DFT results

When PAt3 (R-3) is calculated with rev-vdW-DF2, the theoretical lowest direct bandgap is 1.346 eV. When C6H10Cl4N4Pd (P-1) is calculated with LDA, the theoretical lowest direct bandgap is 1.796 eV. When Sr5N2Se2 (C2/m) (at 8 GPa) is calculated with HSE06, the theoretical lowest direct bandgap is 2.169 eV and the hole effective mass m_h* harmonically averaged over directions is 0.886 m_0. We ran PBEsol on B4NPAs2 (P-4m2) and found that its theoretical lowest direct bandgap is 0.247 eV.